DFT results

When a neutral N vacancy in Ga2AlNP2 [Imm2] (30-atom cell, from the pure elements) is calculated with PET-OMat-S+D3(BJ) (machine-learned potential), the defect formation enthalpy ΔH_f is 2.57 eV.